Calculated properties

* hexagonal Mo6GeSi2 (space group No. 189): PET-OMat-S (machine-learned potential) G_H 64.61 GPa, modulus of elasticity (Hill average) 177.0 GPa, c11 298.9 GPa, c12 217.6 GPa, c13 178.7 GPa, c33 295.6 GPa